Calculated properties

diamond cubic Si (space group Fd-3m), Co in an interstitial position (Co(i)), charge +1, spin 1, about Td symmetry, nucleus: Si with 4 Si at 2.35 to 2.36 Å, 4.73 Å from the atom with the most spin, mean of 4 alike
functional: HSE06 hybrid DFT
remark: the isotropic part lacks core polarization
isotropic hyperfine constant a(²⁹Si): 0.47 MHz
A_dip(²⁹Si) (A∥ = A_iso + 2A_dip): -0.15 MHz